DFT results

When a sheet of Sb4S3SeTe2 is calculated with DFT (r2SCAN) (remark: doubtful), the IP is 5.27 eV.

We ran DFT (r2SCAN) on a sheet of GaN and found that its IP is 5.53 eV.